Simulation summary

r2SCAN meta-GGA run on Nb6Si5 (space group Ibam) finished: mean net atomic charge of Nb from Bader analysis = 0.85 e, mean net atomic charge of Si from Bader analysis = -1.02 e
r2SCAN meta-GGA run on Ca4Ir (space group I41/amd) finished: volume per atom = 33.6 Å3/atom
r²SCAN+U run on NaLi2CrF6 (space group R3) finished: volume per atom = 10.8 Å3/atom
r2SCAN meta-GGA run on C15 TaV2 (space group Fd-3m) finished: electron occupation of the 5d subshell per tantalum atom = 4.0, centre of gravity of the occupied Ta 5d states with respect to the Fermi energy = -1.36 eV, electron occupation of the 3d subshell per vanadium atom = 4.0, centre of gravity of the occupied V 3d states with respect to the Fermi energy = -1.12 eV
r²SCAN+rVV10 run on C14H13BrClN3O3 (space group P-1) finished: C–Cl nearest-neighbor distance = 1.74 angstrom, C–Br nearest-neighbor distance = 1.89 angstrom
r2SCAN meta-GGA run on Hf2RhIn (space group P4/mmm) finished: average Bader volume of Hf = 15.8 Å³, average Bader volume of Rh = 21.0 Å³, average Bader volume of In = 24.8 Å³
r2SCAN meta-GGA run on Sr3PaTi2O9 (space group P-3m1) finished: magnetization = 0.057 T, spin polarization of the density of states at the Fermi level = 100 %
HSE06 hybrid DFT run on CsInSnBr4 (space group I4mm) finished: calculated E_g^dir = 1.65 eV, calculated SOC-corrected band gap = 1.45 eV, calculated smallest direct gap including spin–orbit coupling (SOC) = 1.45 eV